| Crystal | Space group | Case | Theory | Remark | Result | measured |
|---|---|---|---|---|---|---|
| B2 OsTi | Pm-3m | - | r2SCAN | - | a-axis length 3.081 Å | a = 3.077 Å (B2) |
| adlayer of Me-amd on Sc/Si-terminated ScSi(010) (axes c < a < b) | - | 1.6 nm² cell, Me-amd: N,N'-dimethylacetamidinate | rev-vdW-DF2 | - | surface work function at 2.5 adsorbates/nm² 2.17 eV; Δq_Bader per adsorbate (mean, negative for electron gain) at 2.5 nm⁻² -0.76 e; surface work function at 3.1 adsorbates/nm² 2.09 eV; Δq_Bader per adsorbate (mean, negative for electron gain) at 3.1 nm⁻² -0.76 e; surface work function at 3.8 adsorbates/nm² 2.13 eV; Δq_Bader per adsorbate (mean, negative for electron gain) at 3.8 nm⁻² -0.75 e | - |
| amorphous InGaZnO4 of low density (5.53 g/cm³) | - | O atom (neighbours Ga at 1.81 Å (which has 4 O), Ga at 1.83 Å (4 O); 2.63 Å from the defect) at an O vacancy holding one H (charge +1; as H on metal; the missing O was bonded to 1 In, 2 Ga and 1 Zn; nearest metals Ga at 1.7 Å, In at 2.5 Å, Ga at 2.6 Å, Zn at 2.7 Å and Ga at 3.4 Å) | LAK ΔSCF on r²SCAN geometries | not checked against measurements; a learned potential made the glass; without the cell's charged background, about 0.2 eV higher per unit of positive charge | O 1s core-level binding energy shift relative to the O average in the defect-free film -0.50 eV | - |
| gaseous Sb(SH)2⁻ | - | singlet, anion of: bis(sulfanyl)antimony | ωB97X-D3(BJ) | - | central atom–ligand distance d(Sb–S) 2.456 Å; θ_S-Sb-S 100 degrees | - |
| amorphous In-Ga oxide (In:Ga = 1:1) | - | O atom (bonded to 3 Ga; 2.65 Å from the defect) at an O vacancy holding one H (charge +1; as H on metal; the missing O was bonded to 2 In and 2 Ga; nearest metals In at 2.2 Å, Ga at 2.4 Å, Ga at 2.4 Å, In at 2.8 Å and Ga at 3.4 Å) | HSE06 on r²SCAN geometries | such values missed their lab check; a learned potential made the glass | C_Q(¹⁷O) 4.53 MHz | - |
| amorphous multicomponent oxide with In, Ga and Zn cations in a mole ratio of 3:1:1 | - | O atom (neighbours In at 2.11 Å (which has 5 O), In at 2.14 Å (6 O), In at 2.18 Å (6 O), In at 2.31 Å (4 O); 2.59 Å from the defect) at an O vacancy (charge 0; the missing O was bonded to 4 In; nearest metals In at 1.9 Å, In at 2.0 Å, In at 2.6 Å, In at 2.6 Å and In at 3.6 Å) | r²SCAN ΔSCF | not checked against measurements; a learned potential made the glass | O 1s core-level binding energy shift relative to the O average in the defect-free film 0.17 eV | - |
| amorphous In2O3 | - | H atom (neighbours In at 1.82 Å (which has 5 O), In at 2.03 Å (5 O); nearest O at 2.73 and 2.78 Å) at interstitial H (charge -1; as H on metal; nearest metals In at 1.8 Å, In at 2.0 Å, In at 3.1 Å, In at 3.4 Å and In at 3.4 Å) | r2SCAN | such values missed their lab check, which had only other elements; a learned potential made the glass; usually not the lowest form at this charge; includes a lasting rearrangement of the glass | C_Q(²H) 0.067 MHz; quadrupolar asymmetry parameter ηQ 0.06 | - |
| a-HfO2 (6.7 OH/nm²) | - | Si atom (bonded to 4 F, and to 2 O of the surface) of intact adsorbed SiF4, coverage 0.84 × 10¹⁴ cm⁻² | HSE06 ΔSCF on r²SCAN+rVV10 geometries | not checked against measurements; one small patch, and a learned potential made the glass | EB(Si 2p3/2) − EB(Si 2p3/2 of Si bonded to 4 F in gas-phase SiF4) -3.91 eV | - |
| near-interfacial H_i defect in an a-HfO2/a-SiO2 stack | - | z = 2.3 Å into a-SiO2 (z = 0 at interface 2), nearest bonded atoms 1 O at q = +1 and 1 Si at q = -1 | HSE06 | one site in one model; a metastable level; includes a wider rearrangement of the stack; the H stays a proton, with its electrons on the stack's own atoms; its depth differs with its charge; this method missed its lab check | thermodynamic charge-state transition energy (+1/0) measured from the valence band top of amorphous HfO2 5.13 eV; Ec − E(+1/0), amorphous HfO2 0.43 eV; thermodynamic charge-state transition energy (+1/0) measured from the valence band top of amorphous SiO2 5.62 eV; Ec − E(+1/0), amorphous SiO2 1.85 eV | - |
| CH3C(O)C(CH)CH2(ads) → CH2C(CH)C(CH2)O(ads) + H(ads) on the Ru(10-11) surface | - | - | RPBE//rev-vdW-DF2 | - | Ea from the adsorbed reactant 0.66 eV | - |
| antipolar orthorhombic Hf0.5Zr0.5O2 (space group Pbca) in which lanthanum and titanium substitute for 6.25% and 3.12% of the cations, respectively, and 1.56% of the oxygen sites are left empty to compensate | - | zero stress, one Zr15Hf14La2TiO63 special quasirandom structure (SQS) | r²SCAN+rVV10 | not checked against measurements | relative energy (polar Pca2_1 phase = 0) -11.5 meV per formula unit | - |
| gas-phase reaction CH3CH2C(O)CHCHCCH → CHCCHCHCO + C2H5 | - | - | a collision-limit estimate on CCSD(T)//PBE0-D3(BJ) with Lindemann falloff | not checked against measurements | log10 of the upper-bound first-order rate constant (s⁻¹) at 300 °C under 100 Pa of N2 -9.1 | - |
| α-cristobalite SiO2(101) surface with a single-silanol density of 4.9 nm⁻² | - | reaction O-H* + SiMe3(NMe2) + MeNH2 → O-SiMe3* + HNMe2 + MeNH2 (first ligand exchange), in-plane supercell area 1.63 nm² | RPBE//r²SCAN+rVV10 | not checked against measurements | co-adsorption energy of both molecules before reaction, negative if bound -0.24 eV; E_rxn (separated products vs. separated reactants) -0.63 eV; reaction energy for the lowest-energy site found, between separated reactants and separated products -0.68 eV; E(adsorbed products) − E(separated reactants), before desorption -0.38 eV; E(both gaseous products desorbed) − E(both adsorbed) -0.25 eV | - |
| gas-phase dissociative ionization e⁻ + Ir(EtCp)(C2H4) → Ir(C2H4)⁺ + EtCp + 2 e⁻ | - | - | B2GP-PLYP-D3(BJ)//ωB97X-D3(BJ) | not checked against measurements | thermodynamic energy threshold E_thr at 0 K 11.85 eV | - |
| gallium mononitride | - | interstitial W (W_i), total magnetic moment 1 μB for q = +5 and 0 μB for q = +4 | HSE06 | an unsure charge correction; such values missed their lab check | reorganisation energy λ for q = +5, starting at the q = +4 equilibrium geometry 0.67 eV; Huang–Rhys factor S for relaxation in charge state +5 from the geometry of charge state +4 16; 1D effective phonon energy ħΩ, charge +5, +5/+4 CCD 38 meV; reorganisation energy λ for q = +4, starting at the q = +5 equilibrium geometry 0.67 eV; Huang–Rhys factor S for relaxation in charge state +4 from the geometry of charge state +5 15; 1D effective phonon energy ħΩ, charge +4, +5/+4 CCD 38 meV | - |
| interstitial hydrogen in amorphous gallium zinc oxide (Ga:Zn = 1:2) | - | site mean | r2SCAN | a learned potential made the glass; not checked against measurements; in r2SCAN it would probably ionise first at some sites | lowest Em for one H jump from metal to metal, charge -1 0.81 eV | - |